First-principles data

Task: estimate the AM05 result for neutral V_Zn in LaZnGa3 (No. 2) (periodic cell with 30 atoms).
Answer: near-Fermi-level density of states (DOS, window half-width ≈ 0.4 eV) 0.331 states/eV per atom

Task: estimate the DFT-PBEsol result for Mn_V in ZrNbV4 (No. 216) (1-in-16 replacement).
Answer: near-Fermi-level density of states (DOS, window half-width ≈ 0.4 eV) 1.376 states/eV per atom

Q: What does DFT-PBEsol give for TiRh2Ni (No. 123)?
A: The near-Fermi-level density of states (DOS, window half-width ≈ 0.4 eV) is 0.883 states/eV per atom.

Q: What does GAM give for As_Ge in YZrGe (No. 139) (1-in-10 replacement)?
A: The near-Fermi-level density of states (DOS, window half-width ≈ 0.4 eV) is 1.047 states/eV per atom.